Calculated properties

1. Na20Pd10S19O (space group Cm): HSE12 computed widest gap near the Fermi level 2.468 eV, computed gap between filled and empty levels 2.468 eV
2. AuHgS (001) (space group C2/m), 12.9 Å thick film: r2SCAN work function 4.87 eV
3. YScCSe (space group P63mc), neutral Se vacancy, 32-atom cell, from the pure elements: MS1 (remark: doubtful: it includes the strain energy of another functional's geometry) formation energy 3.92 eV
4. TiTa2Fe3 (space group P4/mmm), ruthenium-on-iron substitution (RuFe) (14-fold site), on 1 of 12 sublattice sites: PBEsol lattice constant a 3.001 Å, lattice constant c 9.038 Å, mean distance from the doped site to its 14 nearest neighbours 2.786 Å, change in volume per atom 1.146 %
5. PtAu5Ag4 (space group P4/mmm), cadmium-on-silver substitution (CdAg) (site 1 of 2), on 1 of 16 sublattice sites: r2SCAN lattice constant a 2.905 Å, lattice constant c 20.38 Å, mean distance from the doped site to its 12 nearest neighbours 2.911 Å, change in volume per atom 0.401 %
6. Ba4AsSe2 (110) (space group Cmcm), 8.7 Å thick film: r2SCAN+SOC electron affinity 1.92 eV
7. Hf3Zr5N8 (space group R-3m), F substituting for N (next to 3 Hf and 3 Zr), 1 in 16: PET-MAD-S 1.6 (machine-learned potential) substitution energy 0.57 eV
8. GaAl3Sb4 (space group I-42m), neutral Sb-on-Ga antisite, 32-atom cell, from the pure elements: HSE06 (remark: doubtful: it includes the strain energy of another functional's geometry) formation energy 2.12 eV